Simulation summary

Task: estimate the r²SCAN result for TiV<sub>3</sub>Rh<sub>2</sub>Pt<sub>2</sub> (space group Fmmm).
Answer: calculated band gap 0.0 eV

Task: estimate the GGA-PBEsol result for InSiCN (space group P3m1) (remark: without LO-TO splitting).
Answer: maximum zone-center phonon frequency (no LO-TO splitting) 805 cm⁻¹

Task: estimate the PET-OMAD-S (machine-learned potential) result for TaWGe (space group P4/nmm) (remark: doubtful: the cell is unstable against strain in DFT).
Answer: elastic constant C<sub>11</sub> 221.0 GPa, elastic constant C<sub>12</sub> 274.9 GPa, elastic constant C<sub>13</sub> 125.0 GPa, elastic constant C<sub>33</sub> 428.8 GPa and elastic constant C<sub>44</sub> 23.00 GPa

Task: estimate the GGA-PBEsol result for CaAgIn2 (space group R3m).
Answer: Debye temperature from elastic constants 200.7 K